Calculated properties

HSE predicts that the (110) surface of Co₃Zn (P4/mmm) (8.9 Å thin film) (remark: doubtful: it includes the strain energy of another functional's geometry) has a γ_surf of 1.43 J m-2.
r²SCAN gives the (100) surface of CdZn2SeTe2 (I-4m2) (4.3 Å film) an E_vac − E_CBM of 3.28 eV.
SevenNet-0 (machine-learned potential) predicts that Zr3C2O (C2/m) has a V/N of 12.9 Å³ per atom.
GGA-PBEsol predicts that a (100)-oriented slab of CeCoGeH (t ≈ 10 Å, outermost Ce atoms replaced with Y) has a DOS within ~0.2 eV of E_F of 0.712 states/eV per atom.
r2SCAN+D3(BJ) predicts that HfSHBr (R3m) has a hole conductivity effective mass (directional harmonic mean) of 0.945 m_0.
HISS gives the (101̄0) surface of Y₆AlTe₂ (P6̄2m) (7.1 Å thin film) a DOS within ~0.2 eV of E_F of 0.806 states/eV per atom.
rMS-RPBEl predicts that the neutral Se vacancy (next to 2 Hf and 1 Zr) in HfZrSe₃Te (C2/m) (supercell size: 36 atoms) (remark: doubtful: the moment doesn't fit the electron count, so bands are partly filled on this k-mesh) has a calculated HOMO-LUMO energy gap ΔE_HL of 0.000 eV.
r2SCAN+rVV10 predicts that Ni incorporated on the Si sublattice in Ag₂ZnSiO₄ (Pc) (1 of 4 replaced) has a substitutional energy of 7.91 eV.
PET-OMAD-S (machine-learned potential) gives Bi incorporated on the Sb sublattice in Y₄Sb₃ (I4̄3d) (1 of 12 replaced) a substitutional energy of 0.55 eV.
r²SCAN predicts that the (010) surface of FeNb₂O₆ (C2/m) (7.5 Å thin film) has a magnetic moment of 0.44 μ_B/atom.
GGA-PBEsol predicts that the neutral Sr vacancy in SrY₂Al₉ (R3̄m) (supercell size: 48 atoms) has a DOS within ~0.4 eV of E_F of 0.441 states/eV per atom.
HSE12 gives the (11-20) surface of Zr4SiC2P (P-6m2) (6.7 Å film) an electron work function of 2.99 eV.